DFT results

A Se substitutional on O (SeO) in wurtzite ZnO (P63mc, #186) (using elemental reference phases for the atomic chemical potentials) was studied in HSE (remark: not checked against measurements), where its formation energy with the Fermi level at midgap equals 2.89 eV, its most stable charge state with the Fermi level at midgap equals 0.00 e, its E_form at the VBM (q = +2) equals 2.25 eV and its E_form at the VBM (q = 0) equals 2.89 eV.